DFT results

Compound  Symmetry  System  Theory  Result
ThMn2Al2Si  Cmmm  -  r2SCAN  D_calc 6.81 g cm⁻³; E_coh per atom 4.46 eV per atom; total density of states (TDOS) at EF 0.573 per eV per atom
Li2Si5O11  Aem2  -  r2SCAN+rVV10  ΔHf -2.95 eV per atom
BeThN2  I-42d  -  r2SCAN, of the electrons alone  optical anisotropy Δn 0.138; optical index n 3.029
Ca2Sc2Pb2O  I4/mmm  -  LDA  volume per atom 22.0 Å³/atom
BSeF  Amm2  gap: HSE06, wavelength: 589, thickness: 500  PBE  calculated Kane energy EP of the lowest direct interband transition 2.68 eV
YBiCu2S4  P3m1  -  r2SCAN  volume per atom 20.9 Å³/atom
TiSiO4  I-4  -  r2SCAN  maximum electromechanical coupling coefficient k_t² 1.3 %; highest longitudinal piezoelectric stress constant 0.14 C/m2; maximum effective transverse piezoelectric coefficient e31,f 0.17 C/m2; (e31,f²/ε)_max 0.7 GPa; hydrostatic piezoelectric coefficient dh 0.0 pC/N; max. thickness-shear k² 2.3 %
Rh4AgIn24Sn4  P4/m  wavelength: 633, thickness: 10  r2SCAN  b* (yellowness/blueness) 1; chroma √(a*² + b*²) 1; total solar absorptance of a smooth, flat surface 30 %; T_vis (daylight, 10 nm thick film) 15 %; hyperbolic bandwidth 0.00 eV; reflectance contrast between polarisations at 633 nm 1 points
magnesium carbodiimide  P63/mmc  -  HSE06, of the electrons alone, at long wavelengths  optical anisotropy Δn 0.505; optical index n 1.785
La2NI2Cl  Ibam  -  DD-r2SCANH with spin-orbit coupling  difference between the lowest direct and fundamental band gaps (E_dir − Eg) in DD-r2SCANH 0.00 eV
BaPbSi2O6  Cmcm  -  an optimally tuned hybrid (PBE-based, with a spin-orbit correction)  min. direct gap minus Eg (optimally tuned hybrid DFT) 0.30 eV
ScNb3C4  P4/mmm  -  r2SCAN+rVV10  magnetic moment per atom 0.00 μ_B/atom